Relaxed structures from a DFT study of interstitial C at the coincidence interface of RuAl(110) with O-terminated α-quartz SiO2(0001)

They can include metastable forms and reference structures, such as a clean host or a free molecule. Learned potentials proposed many of the starting structures, and made any amorphous part.

A slab (Al66CO72Ru66Si30, net moment 2.2 μB), relaxed in r2SCAN with the first 38 atoms held:
235
Lattice="0 8.4365 0 -14.9137 0 0 0 0 36.77" pbc="T T F"
Si -7.204 1.386 15.148
Si -12.244 1.448 15.185
Si -4.684 5.603 15.159
Si -9.737 5.685 15.162
Si -14.626 5.866 15.25
Si -2.287 1.564 15.309
O -5.94 1.934 15.997
O -3.353 5.96 16.013
O -13.342 0.714 16.137
O -10.944 1.733 16.104
O -10.786 4.905 16.141
O -5.75 5.009 16.231
O -13.321 6.007 16.181
O -8.534 6.11 16.173
O -8.107 0.61 16.287
O -1.005 1.626 16.315
O -3.445 1.168 16.419
O -0.766 5.387 16.441
Al -2.356 5.418 17.439
Al -5.171 1.172 17.478
Al -14.395 1.254 17.497
Ru -10.044 3.383 17.598
Ru -6.549 3.363 17.613
Al -11.093 0.989 17.743
Al -8.234 5.227 17.739
Al -11.251 5.661 17.727
Ru -9.485 7.542 17.656
Ru -12.856 7.611 17.681
Ru -3.693 7.573 17.708
Al -8.305 1.555 17.815
Ru -0.801 3.388 17.809
Al -14.129 5.356 17.78
Ru -6.838 7.683 17.772
Al -2.236 1.227 17.909
Ru -3.743 3.349 17.896
Al -5.337 5.646 17.859
Ru -0.823 7.485 17.901
Ru -12.723 3.238 17.984
O -13.852 2.837 6.516
O -3.94 2.789 6.52
O -1.364 6.988 6.504
O -8.908 2.719 6.586
O -11.407 6.955 6.597
O -6.418 6.984 6.591
O -14.808 1.982 7.497
O -4.861 2.014 7.595
O -12.31 6.101 7.625
O -2.322 6.218 7.552
O -9.784 1.903 7.669
O -7.321 6.195 7.672
Si -13.894 3.188 8.094
Si -8.885 3.175 8.137
Si -3.903 3.24 8.072
Si -6.385 7.44 8.142
Si -1.371 7.437 8.057
Si -11.424 7.353 8.165
O -2.023 0.366 8.548
O -7.045 0.358 8.649
O -9.603 4.502 8.648
O -4.53 4.609 8.581
O -12.162 0.228 8.694
O -14.597 4.505 8.654
O -2.671 2.876 9.045
O -12.681 2.798 9.081
O -7.62 2.885 9.1
O -10.179 7.027 9.141
O -5.139 7.108 9.112
O -0.159 7.073 9.058
Si -2.125 1.498 9.685
Si -14.579 5.692 9.739
Si -4.608 5.717 9.746
Si -12.166 1.428 9.768
Si -7.102 1.506 9.775
Si -9.632 5.643 9.783
O -10.678 1.659 10.345
O -13.098 5.896 10.348
O -0.686 1.807 10.356
O -8.163 5.868 10.413
O -3.164 5.987 10.424
O -5.651 1.75 10.45
O -3.145 0.978 10.83
O -8.156 1.05 10.915
O -5.642 5.191 10.874
O -13.168 1.053 10.992
O -10.643 5.182 10.966
O -0.664 5.325 10.96
Si -4.581 1.188 11.531
Si -9.639 1.252 11.515
Si -7.099 5.387 11.538
Si -14.644 1.339 11.578
Si -12.116 5.462 11.56
Si -2.138 5.508 11.582
O -5.073 8.215 12.143
O -0.334 0.001 12.245
O -7.544 3.987 12.213
O -2.606 4.081 12.176
O -10.071 8.3 12.214
O -12.645 4.136 12.306
O -9.652 2.458 12.589
O -12.093 6.668 12.63
O -4.419 2.253 12.74
O -14.619 2.487 12.718
O -7.029 6.535 12.671
O -2.111 6.603 12.78
Si -8.616 3.459 13.312
Si -3.534 3.455 13.337
Si -6.039 7.633 13.307
Si -11.105 7.739 13.32
Si -13.642 3.555 13.438
Si -1.216 7.783 13.425
O -6.902 0.408 13.913
O -11.974 0.524 13.894
O -4.506 4.581 13.928
O -9.375 4.741 13.912
O -14.522 4.74 14.098
O -2.161 0.431 14.164
O -7.921 2.687 14.529
O -5.181 6.995 14.503
O -10.321 7.053 14.541
O -12.827 2.853 14.633
O -2.597 2.951 14.567
O -0.221 7.22 14.566
Ru -12.732 1.354 19.648
Ru -6.72 1.249 19.701
Ru -3.725 5.443 19.714
Ru -9.725 5.492 19.737
Ru -0.83 5.543 19.742
Ru -0.733 1.233 19.796
Ru -9.741 1.259 19.776
Ru -3.823 1.291 19.784
Al -8.246 3.376 19.759
Al -5.327 3.401 19.849
Ru -12.699 5.441 19.759
Ru -6.782 5.498 19.776
Al -11.222 7.583 19.755
Al -5.241 7.584 19.803
Al -14.319 3.423 19.931
Al -11.104 3.402 19.914
Al -2.229 3.352 19.894
Al -14.136 7.594 19.855
Al -8.26 7.599 19.858
Al -2.346 7.638 19.881
Al -8.214 1.248 21.873
Al -14.182 1.267 21.913
Al -11.241 1.277 21.89
Al -5.293 1.275 21.912
Al -2.282 1.257 21.897
Ru -12.711 3.38 21.928
Ru -9.694 3.365 21.944
Ru -6.781 3.382 21.897
Ru -3.778 3.368 21.919
Al -14.213 5.49 21.892
Al -11.208 5.478 21.897
Al -8.257 5.504 21.898
Al -5.249 5.476 21.871
Al -2.292 5.494 21.912
Ru -12.693 7.593 21.899
Ru -9.748 7.602 21.91
Ru -6.742 7.587 21.924
Ru -3.793 7.596 21.922
Ru -0.777 7.594 21.914
Ru -0.798 3.375 21.974
Ru -12.718 1.244 24.027
Ru -9.724 1.283 24.012
Ru -6.761 1.264 24.026
Ru -3.776 1.265 24.011
Ru -0.785 1.265 24.013
Al -14.165 3.373 24.044
Al -11.242 3.373 24.029
Al -5.293 3.37 24.004
Al -2.294 3.374 24.04
Ru -12.722 5.501 24.02
Ru -9.726 5.465 24.019
Ru -6.746 5.483 24.009
Ru -3.784 5.485 24.009
Ru -0.784 5.487 24.008
Al -14.214 7.592 24.029
Al -11.213 7.59 24.025
Al -8.266 7.59 24.036
Al -5.259 7.595 24.043
Al -2.272 7.592 24.02
Al -8.216 3.376 24.051
Al -11.221 1.26 26.038
Al -11.217 5.49 26.031
Al -8.239 1.235 26.105
Al -14.23 1.28 26.107
Al -5.263 1.258 26.132
Al -2.278 1.261 26.105
Ru -3.823 3.371 26.094
Ru -0.757 3.382 26.118
Al -14.235 5.48 26.096
Al -8.227 5.511 26.087
Al -5.261 5.487 26.122
Al -2.283 5.494 26.092
Ru -6.747 7.592 26.141
Ru -3.739 7.593 26.132
Ru -9.691 3.374 26.238
Ru -6.811 3.368 26.203
Ru -9.804 7.592 26.213
Ru -0.755 7.605 26.18
Ru -12.639 3.39 26.259
Ru -12.759 7.582 26.272
Al -2.304 3.357 27.99
Ru -12.7 1.365 28.131
Ru -12.666 5.389 28.143
Ru -9.786 5.567 28.143
Ru -9.807 1.163 28.163
Al -5.254 3.365 28.181
Al -8.141 7.583 28.207
Al -5.223 7.588 28.154
Al -2.252 7.599 28.247
Ru -6.767 1.276 28.278
Ru -3.739 1.261 28.324
Ru -0.806 1.257 28.301
Al -14.318 3.375 28.264
Ru -6.751 5.457 28.252
Ru -3.733 5.474 28.313
Ru -0.826 5.495 28.269
Ru -8.385 3.367 28.435
Ru -10.95 3.365 28.518
Ru -14.105 7.546 28.469
Ru -11.535 7.551 28.587
C -12.918 8.436 29.767
Al -5.26 1.256 30.142
Al -5.261 5.48 30.13
Al -8.371 1.47 30.18
Al -2.229 1.965 30.224
Al -2.259 4.763 30.219
Al -14.2 5.41 30.153
Al -8.322 5.351 30.154
Ru -9.565 7.614 30.238
Al -11.291 1.209 30.328
Al -14.178 1.491 30.253
Ru -12.634 3.491 30.277
Al -11.161 5.551 30.314

A slab (Al66CO72Ru66Si30, net moment 2 μB), relaxed in r2SCAN with the first 38 atoms held:
235
Lattice="0 8.4365 0 -14.9137 0 0 0 0 36.77" pbc="T T F"
Si -7.204 1.386 15.148
Si -12.244 1.448 15.185
Si -4.684 5.603 15.159
Si -9.737 5.685 15.162
Si -14.626 5.866 15.25
Si -2.287 1.564 15.309
O -5.94 1.934 15.997
O -3.353 5.96 16.013
O -13.342 0.714 16.137
O -10.944 1.733 16.104
O -10.786 4.905 16.141
O -5.75 5.009 16.231
O -13.321 6.007 16.181
O -8.534 6.11 16.173
O -8.107 0.61 16.287
O -1.005 1.626 16.315
O -3.445 1.168 16.419
O -0.766 5.387 16.441
Al -2.356 5.418 17.439
Al -5.171 1.172 17.478
Al -14.395 1.254 17.497
Ru -10.044 3.383 17.598
Ru -6.549 3.363 17.613
Al -11.093 0.989 17.743
Al -8.234 5.227 17.739
Al -11.251 5.661 17.727
Ru -9.485 7.542 17.656
Ru -12.856 7.611 17.681
Ru -3.693 7.573 17.708
Al -8.305 1.555 17.815
Ru -0.801 3.388 17.809
Al -14.129 5.356 17.78
Ru -6.838 7.683 17.772
Al -2.236 1.227 17.909
Ru -3.743 3.349 17.896
Al -5.337 5.646 17.859
Ru -0.823 7.485 17.901
Ru -12.723 3.238 17.984
O -13.851 2.838 6.516
O -3.94 2.79 6.52
O -1.364 6.989 6.505
O -8.908 2.719 6.586
O -11.407 6.955 6.597
O -6.419 6.984 6.592
O -14.807 1.983 7.496
O -4.861 2.014 7.595
O -12.311 6.102 7.625
O -2.321 6.217 7.551
O -9.785 1.904 7.669
O -7.321 6.194 7.673
Si -13.894 3.189 8.094
Si -8.885 3.176 8.137
Si -3.903 3.24 8.072
Si -6.386 7.439 8.143
Si -1.371 7.437 8.057
Si -11.424 7.354 8.165
O -2.024 0.366 8.549
O -9.603 4.503 8.648
O -4.53 4.609 8.582
O -12.162 0.229 8.693
O -7.047 0.357 8.651
O -14.597 4.506 8.655
O -2.671 2.877 9.045
O -12.681 2.799 9.082
O -7.62 2.885 9.1
O -10.179 7.028 9.141
O -5.139 7.108 9.112
O -0.158 7.074 9.058
Si -2.125 1.498 9.686
Si -14.579 5.692 9.74
Si -4.608 5.717 9.746
Si -12.166 1.428 9.769
Si -7.103 1.506 9.776
Si -9.632 5.644 9.783
O -10.679 1.66 10.346
O -13.098 5.897 10.349
O -0.686 1.807 10.356
O -8.163 5.87 10.413
O -3.164 5.987 10.425
O -5.652 1.749 10.45
O -3.145 0.978 10.831
O -8.156 1.051 10.916
O -5.642 5.191 10.875
O -13.168 1.052 10.992
O -10.643 5.183 10.966
O -0.664 5.326 10.96
Si -4.582 1.187 11.531
Si -9.639 1.252 11.516
Si -7.1 5.387 11.538
Si -14.645 1.339 11.579
Si -12.116 5.461 11.561
Si -2.138 5.508 11.582
O -5.074 8.215 12.142
O -0.335 0.001 12.245
O -7.546 3.987 12.211
O -2.606 4.081 12.176
O -10.072 8.3 12.213
O -12.646 4.135 12.306
O -9.653 2.457 12.591
O -12.093 6.668 12.632
O -4.42 2.253 12.74
O -14.619 2.487 12.718
O -7.03 6.534 12.672
O -2.111 6.602 12.781
Si -8.616 3.459 13.312
Si -3.534 3.455 13.337
Si -6.039 7.633 13.307
Si -11.106 7.739 13.32
Si -13.642 3.555 13.438
Si -1.216 7.783 13.425
O -6.902 0.408 13.913
O -11.974 0.524 13.895
O -4.506 4.581 13.928
O -9.375 4.741 13.912
O -14.522 4.74 14.098
O -2.161 0.431 14.164
O -7.92 2.687 14.529
O -5.181 6.995 14.503
O -10.321 7.053 14.541
O -12.827 2.853 14.633
O -2.597 2.951 14.567
O -0.221 7.22 14.565
Ru -12.73 1.353 19.647
Ru -6.72 1.247 19.703
Ru -3.729 5.44 19.713
Ru -9.722 5.492 19.737
Ru -0.831 5.544 19.737
Ru -0.734 1.231 19.792
Ru -9.738 1.258 19.777
Ru -3.826 1.291 19.784
Al -8.244 3.375 19.761
Ru -12.697 5.441 19.757
Ru -6.783 5.497 19.777
Al -11.218 7.583 19.754
Al -5.243 7.583 19.805
Al -14.318 3.422 19.925
Al -11.1 3.401 19.915
Al -5.33 3.4 19.852
Al -2.233 3.351 19.894
Al -14.135 7.594 19.855
Al -8.257 7.599 19.863
Al -2.352 7.637 19.883
Al -8.211 1.243 21.881
Al -14.182 1.265 21.907
Al -11.234 1.279 21.891
Al -5.297 1.275 21.919
Al -2.288 1.256 21.893
Ru -12.708 3.381 21.922
Ru -9.689 3.365 21.949
Ru -6.787 3.38 21.904
Ru -3.784 3.366 21.919
Al -14.216 5.492 21.881
Al -11.201 5.477 21.892
Al -8.254 5.508 21.902
Al -5.255 5.471 21.873
Al -2.294 5.491 21.905
Ru -12.688 7.593 21.896
Ru -9.746 7.604 21.916
Ru -6.738 7.588 21.936
Ru -3.801 7.594 21.93
Ru -0.782 7.594 21.909
Ru -0.794 3.373 21.963
Ru -12.715 1.245 24.018
Ru -9.718 1.281 24.023
Ru -6.762 1.261 24.046
Ru -3.777 1.263 24.014
Ru -0.787 1.259 24
Al -14.164 3.374 24.028
Al -11.238 3.375 24.025
Al -5.309 3.368 24.014
Al -2.287 3.371 24.013
Ru -12.721 5.506 24.002
Ru -9.727 5.473 24.022
Ru -6.748 5.489 24.019
Ru -3.786 5.481 24.004
Ru -0.783 5.488 23.995
Al -14.221 7.594 24.014
Al -11.204 7.596 24.031
Al -2.279 7.588 24.026
Al -8.208 3.378 24.07
Al -8.258 7.593 24.057
Al -5.268 7.594 24.068
Al -11.224 1.268 26.035
Al -11.239 5.49 26.021
Al -8.225 1.242 26.124
Al -5.258 1.247 26.129
Al -2.27 1.238 26.089
Al -14.23 1.287 26.083
Ru -3.796 3.373 26.064
Ru -0.759 3.373 26.094
Al -14.227 5.464 26.073
Al -8.237 5.511 26.084
Al -5.259 5.484 26.11
Al -2.27 5.491 26.074
Ru -12.636 3.376 26.24
Ru -9.701 3.384 26.237
Ru -12.777 7.599 26.227
Ru -6.756 7.577 26.213
Ru -3.74 7.561 26.161
Ru -0.734 7.593 26.19
Ru -6.818 3.385 26.266
Ru -9.824 7.596 26.268
Al -2.302 3.368 27.969
Ru -9.795 1.214 28.145
Ru -12.694 1.348 28.131
Al -5.133 3.261 28.104
Ru -12.698 5.429 28.116
Ru -9.801 5.565 28.134
Al -14.329 3.383 28.229
Ru -0.823 5.489 28.242
Al -5.221 7.639 28.202
Ru -3.693 1.213 28.311
Ru -6.733 1.321 28.33
Ru -0.805 1.259 28.262
Ru -6.673 5.425 28.341
Al -8.141 7.597 28.304
Al -2.234 7.57 28.261
Ru -3.812 5.446 28.418
Ru -14.102 7.611 28.433
Ru -11.003 3.392 28.478
Ru -8.445 3.401 28.501
Ru -11.515 7.613 28.475
C -5.251 4.881 29.528
Al -14.146 1.214 30.144
Al -14.142 5.596 30.128
Al -8.39 1.336 30.181
Al -5.129 1.43 30.203
Al -2.24 1.961 30.206
Ru -12.787 3.4 30.215
Al -2.053 4.701 30.224
Al -8.485 5.479 30.21
Ru -9.757 7.639 30.238
Al -11.271 1.303 30.273
Al -11.298 5.53 30.263
Al -6.639 3.585 30.386

A slab (Al66O72Ru66Si30, net moment 2.1 μB), relaxed in r2SCAN with the first 38 atoms held:
234
Lattice="0 8.4365 0 -14.9137 0 0 0 0 36.77" pbc="T T F"
Si -7.204 1.386 15.148
Si -12.244 1.448 15.185
Si -4.684 5.603 15.159
Si -9.737 5.685 15.162
Si -14.626 5.866 15.25
Si -2.287 1.564 15.309
O -5.94 1.934 15.997
O -3.353 5.96 16.013
O -13.342 0.714 16.137
O -10.944 1.733 16.104
O -10.786 4.905 16.141
O -5.75 5.009 16.231
O -13.321 6.007 16.181
O -8.534 6.11 16.173
O -8.107 0.61 16.287
O -1.005 1.626 16.315
O -3.445 1.168 16.419
O -0.766 5.387 16.441
Al -2.356 5.418 17.439
Al -5.171 1.172 17.478
Al -14.395 1.254 17.497
Ru -10.044 3.383 17.598
Ru -6.549 3.363 17.613
Al -11.093 0.989 17.743
Al -8.234 5.227 17.739
Al -11.251 5.661 17.727
Ru -9.485 7.542 17.656
Ru -12.856 7.611 17.681
Ru -3.693 7.573 17.708
Al -8.305 1.555 17.815
Ru -0.801 3.388 17.809
Al -14.129 5.356 17.78
Ru -6.838 7.683 17.772
Al -2.236 1.227 17.909
Ru -3.743 3.349 17.896
Al -5.337 5.646 17.859
Ru -0.823 7.485 17.901
Ru -12.723 3.238 17.984
O -13.851 2.838 6.516
O -3.94 2.791 6.52
O -1.364 6.989 6.505
O -8.907 2.72 6.586
O -11.407 6.956 6.597
O -6.419 6.983 6.592
O -14.807 1.983 7.497
O -4.861 2.013 7.594
O -12.311 6.102 7.625
O -2.321 6.217 7.552
O -9.785 1.904 7.669
O -7.322 6.194 7.673
Si -13.894 3.189 8.094
Si -8.886 3.176 8.137
Si -3.903 3.24 8.072
Si -6.386 7.44 8.142
Si -1.37 7.437 8.057
Si -11.425 7.354 8.166
O -2.024 0.366 8.549
O -9.603 4.503 8.648
O -4.531 4.609 8.583
O -12.162 0.229 8.694
O -7.046 0.358 8.65
O -14.597 4.505 8.655
O -2.671 2.876 9.045
O -12.681 2.799 9.082
O -7.621 2.885 9.101
O -10.179 7.028 9.141
O -5.139 7.108 9.112
O -0.158 7.074 9.058
Si -2.125 1.498 9.686
Si -14.579 5.692 9.74
Si -4.608 5.717 9.746
Si -12.166 1.428 9.769
Si -7.102 1.506 9.776
Si -9.632 5.644 9.784
O -10.678 1.659 10.346
O -13.098 5.897 10.349
O -0.686 1.807 10.356
O -8.163 5.87 10.413
O -3.164 5.987 10.425
O -5.652 1.75 10.451
O -3.145 0.978 10.831
O -8.156 1.05 10.916
O -5.642 5.192 10.875
O -13.168 1.053 10.992
O -10.643 5.183 10.966
O -0.664 5.326 10.961
Si -4.582 1.187 11.531
Si -9.639 1.251 11.515
Si -7.1 5.387 11.538
Si -14.645 1.339 11.579
Si -12.116 5.461 11.561
Si -2.138 5.508 11.582
O -5.074 8.215 12.142
O -0.335 0.001 12.245
O -7.546 3.987 12.212
O -2.606 4.081 12.176
O -10.072 8.299 12.213
O -12.646 4.135 12.306
O -9.652 2.457 12.59
O -12.093 6.668 12.632
O -4.419 2.252 12.74
O -14.619 2.487 12.719
O -7.03 6.535 12.672
O -2.111 6.602 12.781
Si -8.616 3.459 13.312
Si -3.534 3.455 13.337
Si -6.039 7.633 13.307
Si -11.106 7.739 13.321
Si -13.642 3.555 13.438
Si -1.216 7.783 13.425
O -6.902 0.408 13.913
O -11.974 0.524 13.895
O -4.505 4.581 13.928
O -9.375 4.741 13.912
O -14.522 4.741 14.098
O -2.161 0.431 14.164
O -7.92 2.687 14.529
O -5.181 6.995 14.502
O -10.321 7.054 14.541
O -12.827 2.853 14.633
O -2.596 2.951 14.567
O -0.221 7.22 14.566
Ru -12.731 1.352 19.648
Ru -6.72 1.249 19.702
Ru -3.728 5.443 19.716
Ru -9.723 5.491 19.737
Ru -0.832 5.544 19.741
Ru -0.733 1.232 19.793
Ru -9.739 1.26 19.776
Ru -3.825 1.291 19.785
Al -8.242 3.376 19.762
Al -5.327 3.401 19.85
Ru -12.698 5.442 19.76
Ru -6.782 5.498 19.777
Al -11.218 7.583 19.752
Al -5.242 7.584 19.802
Al -14.319 3.423 19.927
Al -11.104 3.402 19.913
Al -2.233 3.352 19.895
Al -14.137 7.593 19.856
Al -8.259 7.599 19.859
Al -2.349 7.637 19.881
Al -8.212 1.247 21.873
Al -14.184 1.265 21.91
Al -11.235 1.279 21.887
Al -5.294 1.275 21.913
Al -2.285 1.258 21.892
Ru -12.714 3.381 21.925
Ru -9.691 3.365 21.941
Ru -6.776 3.382 21.905
Ru -3.782 3.369 21.924
Al -14.221 5.491 21.889
Al -11.195 5.476 21.898
Al -8.256 5.505 21.902
Al -5.252 5.475 21.877
Al -2.292 5.491 21.913
Ru -12.687 7.591 21.894
Ru -9.745 7.603 21.913
Ru -6.74 7.587 21.927
Ru -3.797 7.594 21.925
Ru -0.782 7.593 21.91
Ru -0.797 3.374 21.969
Ru -12.712 1.244 24.016
Ru -9.717 1.278 24.015
Ru -6.762 1.263 24.031
Ru -3.775 1.263 24.009
Ru -0.791 1.259 24.006
Al -14.18 3.373 24.044
Al -11.235 3.376 24.014
Al -8.209 3.377 24.049
Al -5.29 3.37 24.027
Al -2.29 3.375 24.032
Ru -12.718 5.503 24.003
Ru -9.714 5.472 24.034
Ru -6.75 5.486 24.02
Ru -3.783 5.484 24.014
Ru -0.792 5.488 24.012
Al -14.217 7.592 24.009
Al -11.201 7.592 24.028
Al -8.256 7.591 24.049
Al -5.27 7.594 24.049
Al -2.277 7.589 24.026
Al -11.218 1.267 26.035
Al -11.23 5.492 26.026
Al -8.226 1.241 26.115
Al -14.226 1.3 26.071
Al -5.265 1.267 26.117
Al -2.275 1.253 26.099
Ru -3.778 3.369 26.094
Ru -0.786 3.377 26.132
Al -14.217 5.453 26.064
Al -8.202 5.513 26.135
Al -5.273 5.477 26.12
Al -2.294 5.491 26.125
Ru -3.757 7.588 26.128
Ru -12.626 3.376 26.227
Ru -9.701 3.384 26.205
Ru -6.821 3.373 26.228
Ru -12.772 7.599 26.23
Ru -6.747 7.596 26.178
Ru -0.723 7.592 26.18
Ru -9.815 7.595 26.259
Ru -9.784 1.194 28.146
Ru -12.693 1.34 28.127
Al -5.176 3.378 28.132
Al -2.313 3.39 28.128
Ru -12.683 5.425 28.115
Ru -9.792 5.562 28.141
Ru -0.786 1.248 28.237
Al -14.302 3.374 28.216
Ru -0.759 5.498 28.225
Al -5.246 7.585 28.247
Al -2.261 7.566 28.181
Ru -3.755 1.234 28.275
Ru -6.735 1.312 28.301
Ru -6.711 5.416 28.329
Ru -3.797 5.5 28.283
Al -8.119 7.584 28.274
Ru -11 3.381 28.441
Ru -8.446 3.383 28.432
Ru -14.079 7.599 28.433
Ru -11.507 7.604 28.475
Al -2.249 1.341 30.132
Al -2.264 5.409 30.104
Al -14.114 5.593 30.142
Al -14.136 1.187 30.154
Al -8.361 1.381 30.183
Al -5.151 1.542 30.231
Ru -12.791 3.392 30.209
Al -8.406 5.519 30.179
Ru -9.735 7.65 30.216
Al -11.259 1.313 30.26
Al -6.664 3.604 30.339
Al -11.26 5.498 30.254

A slab (Al66CO72Ru66Si30, net moment 1.8 μB), relaxed in r2SCAN with the first 38 atoms held:
235
Lattice="0 8.4365 0 -14.9137 0 0 0 0 36.77" pbc="T T F"
Si -7.204 1.386 15.148
Si -12.244 1.448 15.185
Si -4.684 5.603 15.159
Si -9.737 5.685 15.162
Si -14.626 5.866 15.25
Si -2.287 1.564 15.309
O -5.94 1.934 15.997
O -3.353 5.96 16.013
O -13.342 0.714 16.137
O -10.944 1.733 16.104
O -10.786 4.905 16.141
O -5.75 5.009 16.231
O -13.321 6.007 16.181
O -8.534 6.11 16.173
O -8.107 0.61 16.287
O -1.005 1.626 16.315
O -3.445 1.168 16.419
O -0.766 5.387 16.441
Al -2.356 5.418 17.439
Al -5.171 1.172 17.478
Al -14.395 1.254 17.497
Ru -10.044 3.383 17.598
Ru -6.549 3.363 17.613
Al -11.093 0.989 17.743
Al -8.234 5.227 17.739
Al -11.251 5.661 17.727
Ru -9.485 7.542 17.656
Ru -12.856 7.611 17.681
Ru -3.693 7.573 17.708
Al -8.305 1.555 17.815
Ru -0.801 3.388 17.809
Al -14.129 5.356 17.78
Ru -6.838 7.683 17.772
Al -2.236 1.227 17.909
Ru -3.743 3.349 17.896
Al -5.337 5.646 17.859
Ru -0.823 7.485 17.901
Ru -12.723 3.238 17.984
O -13.851 2.838 6.516
O -3.94 2.79 6.521
O -1.364 6.99 6.505
O -8.907 2.72 6.586
O -11.407 6.955 6.597
O -6.419 6.984 6.592
O -14.808 1.983 7.497
O -4.862 2.013 7.596
O -12.311 6.102 7.625
O -2.321 6.217 7.551
O -9.785 1.904 7.669
O -7.321 6.194 7.673
Si -13.894 3.189 8.094
Si -8.885 3.176 8.137
Si -3.903 3.24 8.072
Si -6.386 7.439 8.143
Si -1.37 7.437 8.057
Si -11.425 7.354 8.165
O -2.024 0.366 8.55
O -9.603 4.503 8.648
O -4.53 4.609 8.582
O -12.162 0.229 8.694
O -7.047 0.357 8.651
O -14.597 4.506 8.655
O -2.671 2.876 9.045
O -12.681 2.799 9.082
O -7.62 2.885 9.101
O -10.179 7.028 9.141
O -5.139 7.108 9.112
O -0.158 7.075 9.058
Si -2.125 1.498 9.686
Si -14.579 5.693 9.74
Si -4.608 5.717 9.746
Si -12.166 1.428 9.769
Si -7.103 1.506 9.776
Si -9.632 5.644 9.784
O -10.678 1.66 10.346
O -13.098 5.897 10.349
O -0.686 1.807 10.356
O -8.163 5.87 10.413
O -3.164 5.987 10.425
O -5.652 1.749 10.45
O -3.145 0.978 10.831
O -8.156 1.051 10.916
O -5.642 5.191 10.875
O -13.168 1.052 10.992
O -10.643 5.183 10.966
O -0.664 5.326 10.961
Si -4.582 1.187 11.531
Si -9.639 1.252 11.516
Si -7.1 5.387 11.538
Si -14.644 1.339 11.579
Si -12.116 5.461 11.561
Si -2.138 5.508 11.582
O -5.074 8.215 12.142
O -0.335 0.001 12.245
O -7.547 3.987 12.211
O -2.606 4.08 12.176
O -10.072 8.299 12.213
O -12.646 4.135 12.306
O -9.653 2.457 12.591
O -12.093 6.667 12.632
O -4.42 2.253 12.74
O -14.619 2.487 12.719
O -7.03 6.534 12.672
O -2.111 6.602 12.781
Si -8.616 3.459 13.312
Si -3.534 3.455 13.337
Si -6.039 7.633 13.307
Si -11.106 7.739 13.321
Si -13.642 3.555 13.438
Si -1.216 7.783 13.425
O -6.902 0.408 13.913
O -11.974 0.524 13.895
O -4.506 4.581 13.928
O -9.375 4.741 13.912
O -14.522 4.74 14.098
O -2.161 0.431 14.164
O -7.92 2.687 14.528
O -5.181 6.995 14.503
O -10.321 7.054 14.541
O -12.827 2.853 14.633
O -2.597 2.951 14.567
O -0.221 7.22 14.566
Ru -12.733 1.353 19.648
Ru -6.719 1.249 19.701
Ru -3.725 5.442 19.714
Ru -9.725 5.492 19.736
Ru -0.83 5.543 19.743
Ru -0.732 1.233 19.794
Ru -9.741 1.259 19.775
Ru -3.823 1.293 19.782
Al -8.246 3.376 19.76
Ru -12.699 5.442 19.76
Ru -6.782 5.498 19.777
Al -11.222 7.583 19.753
Al -5.239 7.584 19.802
Al -14.318 3.423 19.932
Al -11.104 3.402 19.915
Al -5.327 3.401 19.851
Al -2.229 3.352 19.896
Al -14.138 7.593 19.856
Al -8.26 7.598 19.86
Al -2.347 7.638 19.881
Al -8.21 1.246 21.868
Al -14.185 1.267 21.916
Al -11.246 1.278 21.883
Al -5.293 1.276 21.907
Al -2.28 1.258 21.892
Ru -12.71 3.382 21.93
Ru -9.695 3.365 21.947
Ru -6.783 3.383 21.9
Ru -3.78 3.369 21.922
Al -14.216 5.49 21.895
Al -11.207 5.478 21.894
Al -8.258 5.506 21.898
Al -5.249 5.475 21.872
Al -2.288 5.492 21.911
Ru -12.693 7.592 21.896
Ru -9.75 7.602 21.91
Ru -6.738 7.585 21.925
Ru -3.793 7.595 21.925
Ru -0.779 7.594 21.914
Ru -0.796 3.374 21.974
Ru -12.717 1.245 24.026
Ru -9.729 1.272 23.996
Ru -6.758 1.266 24.016
Ru -3.769 1.264 24.002
Ru -0.789 1.264 24.018
Al -14.164 3.374 24.044
Al -11.233 3.373 24.04
Al -5.299 3.371 24.017
Al -2.293 3.376 24.038
Ru -12.718 5.502 24.022
Ru -9.734 5.472 24.019
Ru -6.747 5.479 24.007
Ru -3.778 5.485 24.007
Ru -0.783 5.488 24.016
Al -14.221 7.593 24.024
Al -11.214 7.591 24.023
Al -8.26 7.589 24.033
Al -5.26 7.594 24.049
Al -2.271 7.591 24.027
Al -8.22 3.375 24.058
Al -11.215 1.27 26.041
Al -8.266 1.233 26.057
Al -14.23 1.29 26.102
Al -5.237 1.254 26.095
Al -2.284 1.26 26.117
Ru -3.815 3.378 26.086
Ru -0.759 3.379 26.116
Al -14.223 5.467 26.101
Al -11.223 5.482 26.055
Al -8.257 5.509 26.07
Al -5.237 5.494 26.104
Al -2.277 5.499 26.107
Ru -6.755 7.584 26.148
Ru -3.734 7.597 26.145
Ru -9.702 3.379 26.232
Ru -12.774 7.598 26.227
Ru -9.832 7.589 26.246
Ru -0.736 7.598 26.206
Ru -12.63 3.375 26.262
Ru -6.824 3.382 26.25
Al -2.316 3.376 27.987
Ru -12.677 1.344 28.141
Ru -6.763 1.283 28.144
Ru -12.678 5.415 28.145
Ru -9.766 1.222 28.156
Al -5.212 3.398 28.178
Ru -9.745 5.538 28.169
Ru -6.753 5.494 28.191
Al -8.167 7.614 28.239
Al -5.228 7.606 28.19
Ru -0.814 1.265 28.283
Al -14.329 3.381 28.251
Ru -3.739 5.497 28.338
Ru -0.808 5.5 28.279
Al -2.248 7.605 28.264
Ru -3.772 1.266 28.357
Ru -14.084 7.597 28.436
Ru -10.955 3.387 28.506
Ru -11.486 7.6 28.463
Ru -8.352 3.375 28.599
C -6.913 2.692 29.789
Al -14.135 1.208 30.149
Al -5.323 5.412 30.128
Al -8.299 1.195 30.216
Al -5.3 1.607 30.178
Al -2.238 1.991 30.221
Ru -12.75 3.379 30.218
Al -2.219 4.776 30.218
Al -14.131 5.55 30.15
Al -8.235 5.605 30.178
Ru -9.736 7.609 30.239
Al -11.237 1.267 30.277
Al -11.23 5.502 30.277
